First-principles data

[rev-vdW-DF2//r2SCAN+rVV10] a-Si3N4 surface model with 4.3 NH2 sites and 4.3 NH sites per nm², etch step (*N)SiF3 + HF(g) + HF(g) → *NH + HF(g) + SiF4(g) (HF breaking the last Si-N back bond, with a second HF as the proton's relay; once the site has reacted with 2 HF; the site also has a dative bond to *NH2), at the Si that starts bonded to F at 1.61, F at 1.61, F at 1.63, N at 1.73 and N at 2.15 Å, whose 1.73 Å bond breaks, 1.16 nm² cell (remark: not checked against measurements; its edge-sharing tetrahedra may be unusually reactive; one patch of a glass that a learned potential made; one site of one small amorphous model; the by-product is still bonded; the surface is metastable, as it has a lower form): reaction energy before product desorption (relative to isolated reactants) = -1.36 eV, energy cost of releasing both volatile products from the surface into the gas phase = 0.91 eV
[r2SCAN+rVV10] α-cristobalite SiO2(101) surface with 4.9 single silanol groups per nm², band of the umbrella of CH3 bonded to Si (3 modes per cell) at the reacting site before the step O-SiMe3* + ZnEt2 → O-ZnEt* + SiMe3Et (earlier: SiMe3(NMe2) binds at O-H and loses NMe2 as HNMe2), 1.6 nm² cell (remark: such values missed their lab check in r2SCAN+rVV10): harmonic frequency ω of the band's lowest-frequency mode = 1268 cm-1, harmonic vibrational frequency of the band's highest mode = 1279 cm-1
[CCSD(T)//ωB97X-D3(BJ)] gas-phase ion-pair formation e⁻ + SiI(OMe)3 → SiI(OMe)2⁻ + OCH3⁺ (rearranged) + e⁻ (remark: not checked against measurements): Eth (thermochemical, 0 K) = 9.94 eV
[RPBE//rev-vdW-DF2] the reaction C2H5* → CH3CH* + H* on Rh(100) (remark: not checked against measurements): ΔrE for separately adsorbed species = -0.20 eV
[HSE06 ΔSCF on r2SCAN+rVV10 geometries] Ge(100)-(2×1) with every dimer capped by one OH and one H, the OH groups aligned on one side of the row, C atom (in C9H17N2Zr; bonded to 3 H and N; one of 4 alike) of the adsorbed product of the step O-H* + ZrCp(NMe2)3 → O-Zr(C5H5)(NMe2)2* + HNMe2, coverage 0.78 per nm² (remark: not checked against measurements; the product may have lower forms): ΔEB(C 1s) vs. gas-phase CpZr[N(CH3)2]3 (C bonded to 3 H and N) = -0.89 eV
[rev-vdW-DF2] a single C adatom on monolayer MoSe2 (remark: the same calculation in r2SCAN+rVV10 missed its lab check on barriers; the adatom is metastable, as it's lower once it enters or rearranges the surface; it may sink or react before it hops): Ed (hopping, easiest direction) = 2.127 eV
[DD-PBE0 on HSE06 geometries] bixbyite indium oxide, Mg incorporated on the In sublattice paired with Sn incorporated on the In sublattice, charge +1, spin 1/2, on the In site with 6 O at a mean 2.18 Å and the In site with 6 O at a mean 2.19 Å, about C1 symmetry, nucleus: In with 6 O at 2.11 to 2.29 Å, 2.29 Å from the atom with the most spin (remark: the isotropic part lacks core polarization): A_iso(¹¹⁵In) = -58.8 MHz, ¹¹⁵In dipolar hyperfine coupling T (A∥ = A_iso + 2T) = -2.29 MHz
[DFT-r2SCAN] amorphous In-Zn oxide (In:Zn = 1:3), In atom (bonded to 5 O; 2.94 Å from the defect) at an O vacancy holding one H (charge -1; as H on metal; the missing O was bonded to 1 In and 3 Zn; nearest metals In at 1.5 Å, Zn at 1.8 Å, Zn at 1.9 Å, Zn at 2.2 Å and In at 3.3 Å) (remark: not checked against measurements; a learned potential made the glass; it may ionize in a larger cell; metals trap two of the electrons, and in HSE06 such forms are almost never as stable as charge +1; without the cell's charged background, about 0.2 eV higher per unit of positive charge; with the core hole its sign may differ): ΔEB(In 1s, initial state) with respect to the pristine-film In average = 0.27 eV, change in the atom's initial-state In 1s binding energy on introducing the defect = -0.03 eV
[r2SCAN+rVV10//rev-vdW-DF2] the reaction Ir(C2H4)2* → Ir(C2H4)* + C2H4* on Ir(100) (remark: this method puts whole depositions too far uphill; a bond is so stretched that an adsorbate may be little more than its pieces): ΔrE for separately adsorbed species = -0.20 eV
[ωB97X-D3(BJ)] gaseous WCl5(NEt2)⁻, doublet, anion of: pentachloro(diethylamido)tungsten: largest ∠Cl–W–N = 180 deg
[transition-state theory on PBEsol with r2SCAN+rVV10's prefactor] individual Mn adatom on Cu(110) at +3% (tensile) in-plane biaxial strain (remark: not checked against measurements; the adatom is metastable, as it's lower once it enters or rearranges the surface; the prefactor is assumed, and may be tenfold off): exchange rate per path with a surface atom at 25 °C = 1.4e+08 s⁻¹, exchange rate per path with a surface atom at 100 °C = 9.3e+08 s⁻¹, exchange rate per path with a surface atom at 250 °C = 8.1e+09 s⁻¹, exchange rate per path with a surface atom at 400 °C = 2.7e+10 s⁻¹
[optB88-vdW//rev-vdW-DF2] the reaction SiH4* + Br* → SiH3* + HBr* on Si-terminated NbSi2(10-12) precovered with 6.5 Br per nm², 1.53 nm² cell (remark: the same calculation in rev-vdW-DF2 missed its lab check on clean surfaces' barriers; the barrier may be too high, as the path starts above the reactants' lowest state; the surface itself rearranges; the layer rearranges into a higher form than its reference, and a lower one may exist; it binds differently on the clean surface; the clean surface's value is doubtful): change in transition-state energy from the clean surface, with both energies relative to the gas = 1.60 eV
[ωB97X-D3(BJ)] gaseous SbCl3(py)⁻, doublet, in loosely held pieces, anion of: trichloro(pyridine)antimony: ZPE correction = 2.523 eV
[DFT-PBEsol] (Bi, F) co-doped anatase TiO2 (1 Bi_Ti + 1 F_O in 16 f.u.), lowest arrangement found, stress-free, space group Pm, the ideal anatase cell's axes a ≤ b (remark: not checked against measurements; functionals give different space groups): cell parameter a = 3.785 Å, lattice parameter b = 3.786 Å, lattice constant c = 9.927 Å, V/f.u. = 35.56 Å3, maximum deviation of the cell angles from 90° = 0.2 deg
[r2SCAN ΔSCF on r2SCAN+rVV10 geometries] bare cubic TaN(100), distorted, surface Ta atom (bonded to 5 N, and to Cl of the adsorbate; 0.7 Å below the adsorbate-free surface's top heavy atom; one of 2 alike) beside intact adsorbed TiCl4, coverage 0.65 per nm² (remark: its lab check passed, but had no case like this; the thin slab distorts; the surface is metastable, as it has a lower form; the slab is probably too thin, so it may be 0.4 eV off; its calibration, in a metal, may not carry over): binding energy of the Ta 4f7/2 photoemission line (zero at the Fermi level, calibrated using one measured line) = 24.10 eV
[r2SCAN-D4//ωB97X-D3(BJ)] the product complex of the gas-phase protolysis InCp + HCl → InCl + CpH, singlet (remark: not checked against measurements): 298 K enthalpy referenced to the isolated reactants = -56.6 kJ/mol
[harmonic transition-state theory on optB88-vdW//rev-vdW-DF2] reaction Ru(cymene)(chd)* → Ru(cymene)* + chd* on Ru(10-15) precovered with 5.9 NH per nm², 1.69 nm² cell, chd: 1,3-cyclohexadiene, cymene: p-cymene (remark: the same calculation in rev-vdW-DF2 missed its lab check on clean surfaces' barriers; the layer rearranges into a higher form than its reference, and a lower one may exist; the search may have missed a lower arrangement of the layer; may be too fast, as any rise to the separated fragments isn't counted): decadic logarithm of the reactive sticking coefficient at 300 °C in the absence of blocking by the layer = 0.0
[optB86b-vdW] antiparallel heterobilayer of SnS2 on HfS2 undergoing interlayer sliding from AbC AcB to AbC BaC, sites lettered from the bottom, anions in capitals, strained to a common lattice (remark: not checked against measurements): theoretical interlayer shear strength, sliding out of AbC AcB stacking = 371 MPa
[ωB97X-D3(BJ)] transition state of the gas-phase protolysis MoH2(EtCp)2 + HI → MoH(EtCp)2I + H2, singlet path: length of the breaking Mo–H bond = 2.39 Å, Mo-H Mayer bond order (breaking bond) = 0.19, length of the breaking H–I bond = 2.59 Å, H-I Mayer bond order (breaking bond) = 0.05, r(Mo–I) for the bond being formed = 3.57 Å, MBO of the forming Mo–I bond = 0.33
[rev-vdW-DF2] CO adsorbed on Si-terminated tetragonal MoSi2(112) precovered with 9.7 CO per nm², 1.24 nm² cell (remark: this method missed its lab check on clean surfaces; the surface itself rearranges; the layer rearranges into a lower form than its reference; the layer has a lower arrangement that the search missed; may include a further rebuilding of the surface): ΔE_ads (negative for stable adsorption) = 0.33 eV, shift in adsorption energy vs. the clean surface (positive if weaker) = 1.09 eV
[rev-vdW-DF2] hydroxylated α-Al2O3(0001) (15.3 bridging OH/nm²), band of the O-H stretch of hydrogen-bonded OH bonded to two Al and Ru (one mode per cell) at the reacting site after the step Ru(chd)(CO)3 → Ru(chd)(CO)2* + CO (chd = 1,3-cyclohexadiene), 1.4 nm² cell (remark: the product may have lower forms): average bond length for the stretching mode = 0.994 Å
[DFT-r2SCAN] nickel monoaluminide in Pm-3m, I interstitial, another low site, I takes a site of Al and pushes that atom out, I next to 8 Ni and 7 Al, one Al atom moved from its own site to a site of Ni, host Ni displaced off the lattice sites, 0.19 Å from the nearest ideal Al site: QTAIM atomic charge q(I) = -0.33 e, I Bader volume = 19.8 Å3
[DFT-HSE06] sphalerite (zinc sulfide), Ge incorporated on the Zn sublattice: highest stable charge state = 2 e, lowest stable net charge = 0.00 e
[PBEsol on HSE06 geometries] HfSiO4 in I41/amd, Fe on Hf's site, charge 0, spin 3, about C1 symmetry, nucleus: O with 1 Si at 1.64 Å, 1 Fe at 2.11 Å and 1 Hf at 2.24 Å, 2.11 Å from the atom with the most spin (remark: the ground state is unsure; not a gapped ground state in this method): ¹⁷O A_iso = -11.1 MHz, anisotropic ¹⁷O hyperfine coupling constant b (A∥ = a + 2b) = -1.40 MHz, nuclear quadrupole coupling constant of ¹⁷O = 3.63 MHz, spin-up minus spin-down electron count in the atom's Voronoi cell = 0.117 electrons
[r2SCAN molecular dynamics] amorphous HfO2 with 6.7 OH per 100 Å², then with 6.7 OH per 100 Å² replaced by F, recoil ejection of HfF from the surface, kick along the outward normal to the group HfF as a whole, which has 2 Hf-O and 3 Hf-F bonds to the surface and whose Hf lies 1.90 Å below the highest atom, 1.19 nm² cell at 0 K, one trajectory after a recoil of 16.91 eV (remark: a learned potential made the glass): HfF3O exit angle relative to the normal as it clears the surface = 18 deg, translational kinetic energy of HfF3O parallel to the surface at the moment of escape = 0.15 eV, KE_rot + KE_vib of HfF3O as it clears the surface = 1.57 eV, kinetic energy in the slab upon escape of the HfF3O species = 1.72 eV, max atomic displacement (slab atoms, at the time of HfF3O escape) = 1.33 Å
[DFT-PBEsol] monolayer PbSnSe2 in the SnS structure, Sn and Se on top, Pb and Se at the bottom, relaxed from a polar start (remark: not checked against measurements): Z_eff per metal atom over its polar displacement = 5.5 e
[DFT-r2SCAN] H-Si(111) with one Si-H bond on each topmost Si atom, recoil ejection of SiH from the surface, kick 50° from the outward normal at a random open azimuth to the group SiH as a whole, which has 3 Si-Si bonds to the surface and whose Si lies 1.50 Å below the highest atom, 1.15 nm² cell at 0 K: average Si-Si bond length to the surface before the kick = 2.35 Å, initial Si-H bond length within the group = 1.50 Å, initial net Bader charge of the group = 0.05 e
[PBEsol on HSE06 geometries] rock-salt magnesium oxide, Pt incorporated on the Mg sublattice, charge -1, spin 1/2, about D4h symmetry, nucleus: Mg with 6 O at 1.99 to 2.12 Å, 4.23 Å from the atom with the most spin, mean of 4 alike (remark: the isotropic part lacks core polarization): isotropic HFCC of magnesium-25 = -5.41 MHz, b(²⁵Mg) = (A∥ − a)/2 = -0.39 MHz
[PBEsol on HSE06 geometries] cubic diamond (carbon), substitutional Ag impurity, charge +2, spin 1/2, about C3v symmetry, nucleus: C with 3 C at 1.47 to 1.50 Å and 1 Ag at 1.90 Å, 3.16 Å from the atom with the most spin, mean of 3 alike: A_iso(¹³C) = 2.46 MHz, dipolar part of the ¹³C hyperfine interaction, (A∥ − A_iso)/2 = 4.56 MHz, spin-up minus spin-down electron count in the atom's Voronoi cell = 0.035 electrons
[r2SCAN+rVV10 with PBEsol's Born charges and ε∞] rutile-type TiO2–HfO2 superlattice with (101) interfaces, 3 and 1 cation planes in turn, stress-free, space group P21/c, the ideal rutile cell's axes, single domain at 0 K and fixed strain (remark: this method missed its lab check; the rutile cell can't hold a distortion that may lower it; functionals disagree on whether it's polar; undoped rutile TiO2 comes out much too soft): relative permittivity perpendicular to the layers, evaluated between ±1 MV/cm = 98.5, dielectric polarisation induced along the layer normal by a 1 MV cm⁻¹ field = 8.63 μC/cm², energy storage density at 1 MV/cm perpendicular to the layers = 4.28 J/cm³
[LAK on r2SCAN geometries] a-Ga-Zn-O (cation ratio Ga:Zn = 5:1), O atom (bonded to 3 Ga; 3.45 Å from the defect) at an O vacancy (charge +2; the missing O was bonded to 4 Ga; nearest metals Ga at 2.0 Å, Ga at 2.1 Å, Ga at 2.3 Å, Ga at 2.4 Å and Ga at 3.6 Å) (remark: such values missed their lab check; a learned potential made the glass): C_Q(¹⁷O) = 5.11 MHz
[DD-r2SCAN] wurtzite aluminum nitride in P6_3mc, P incorporated on the N sublattice, net spin 0 μB at charge +4 and 1 μB at charge +3 (remark: it has rearranged away from the named sites; the same atoms are lower as another defect; an unsure charge correction): generalized coordinate change ΔQ, charge states +4/+3 = 5.11 amu^½ Å, peak atomic displacement for the +4/+3 charge-state pair = 0.73 Å